Computed values

* PtHf₂Ge₂ (space group C2/m): SevenNet-0 (machine-learned potential) energy of formation -0.80 eV/atom
* SnAuZr₆ (space group Pm-3), In_Sn center, sublattice concentration 1/4: vdW-DF-cx density of states within about 0.4 eV of the Fermi level 0.894 states/eV per atom
* Ni₅Mo (space group P-62m), vanadium-on-Mo substitution, sublattice concentration 1/6: r²SCAN substitution energy -0.63 eV
* AuZr₄Ge (101) (space group P4/mcc), thickness t = 8.4 Å: HSEsol calculated band gap 0.00 eV